Computed values

BiAsO4 in I41/a, tetragonal; HSE06; theoretical bandgap 4.38 eV
AlTlSe2 in I4/mcm, tetragonal; r2SCAN; ion-clamped dielectric constant 7.62
Be2Li3I7 in C2/m, monoclinic; r2SCAN+rVV10; dn_avg/dP 73.49 10⁻³ per GPa; maximum stress-optic constant C 24.2 per TPa; highest AO figure of merit for longitudinal acoustic waves 172.82 10⁻¹⁵ s³/kg; max. Brillouin FOM (n⁷p²/ρv) 782 10⁻⁹ m² s/kg
Bi2Ag2Th in P-3m1, trigonal; r2SCAN; crystal density 10.00 g cm⁻³; formation energy with respect to competing phases 163 meV/atom; cohesion energy 3.49 eV/atom
BePtSc in Cmcm, orthorhombic; r2SCAN; cell volume per atom 15.4 Å3/atom
Mo2NH in R-3m, rhombohedral; PBEsol; magnetic moment per atom 0.00 μB per atom
BaGe2 in P4332, cubic; r2SCAN; crystal density 5.60 g cm⁻³; formation energy with respect to competing phases 50 meV/atom; cohesion energy 3.85 eV/atom [experiment: BaGe2 (orthorhombic BaSi2 type, Pnma): density = 5.14 g/cm³]
Re2SrP2 in I4/mmm, tetragonal; r2SCAN; cell volume per atom 19.1 Å3/atom
Pt2Si3 in P63/mmc, hexagonal; r2SCAN, from the optical spectrum; plasma frequency of the Drude term 6.06 eV
PdRb3H3 in P4/mmm, tetragonal; r2SCAN+rVV10; heat of formation -0.28 eV/atom
alpha-NaNH2; r2SCAN; theoretical Eg^dir 2.41 eV
TlBO3 in R-3c; r2SCAN; electron effective mass m* 0.36 m₀
Tc2CdO6S2 in P-3m1, trigonal; r2SCAN; heat of formation -1.14 eV/atom
Pd8Pt11Zn5 in P4/mmm; a learned potential, harmonic, on a structure that the potential relaxed and DFT didn't; MLIP-predicted lowest ω_opt(Γ) (< 0 if imaginary) 62 1/cm; highest Γ-point phonon frequency without LO-TO splitting (machine-learning potential) 233 1/cm; lowest phonon frequency at cell-doubling wavevectors from a machine-learning potential (negative if imaginary) 34 1/cm; most negative phonon frequency (MLIP, 0 if no imaginary modes) 0 1/cm; upper limit of the phonon spectrum predicted by an ML potential 236 1/cm; average vibrational frequency calculated with a machine-learned force field 140 1/cm
ZnY3C in Cmcm, orthorhombic; r2SCAN, for the best-conducting or the mean polarisation (remark: above a zero of ε1 at 1.63 eV that is too damped to count); lowest plasmon energy for the most conductive or the average polarisation 12.64 eV
CuHf5Sb3 in P63/mcm, hexagonal; PBEsol, quasi-harmonic to first order; PBEsol coefficient of linear thermal expansion (CLTE) at 300 K, averaged over the three axes 9.7 ppm/°C; mean linear CTE (300–1000 K, PBEsol) 10.1 ppm/°C; GGA-PBEsol mean Grüneisen coefficient at 300 K 1.88; αV BT (300 K, PBEsol) 3.88 MPa/K
HfSb in Cmcm, orthorhombic; r2SCAN, from the Fermi surface; ⟨ħω_p⟩ 2.31 eV
PdBi in P63/mmc; r2SCAN; electron-phonon resistivity at 300 K 11.2 micro-ohm cm
Li2AgBr2Cl in P-3m1; PBEsol, quasi-harmonic to first order; PBEsol coefficient of linear thermal expansion (CLTE) at 300 K, averaged over the three axes 46.1 ppm/°C; GGA-PBEsol mean Grüneisen coefficient at 300 K 2.30; αV BT (300 K, PBEsol) 4.54 MPa/K
GaNb2Sb3 in P-4m2, tetragonal; PBEsol; 300 K nanowire resistivity for a square cross section 8 nm on a side 99.3 micro-ohm cm
CuPb4TlTe5 in I-4, tetragonal; r2SCAN; theoretical bandgap 0.87 eV
La3Y2C in P63/mmc; linear response in PBEsol; electron-phonon coupling strength 0.85
CuSe in F-43m, cubic; PBE; theoretical bandgap 0.00 eV
NaGeBr3 in R3c, rhombohedral; DD-r2SCANH with spin-orbit coupling; lowest direct band-to-band transition energy minus band gap in DD-r2SCANH 0.00 eV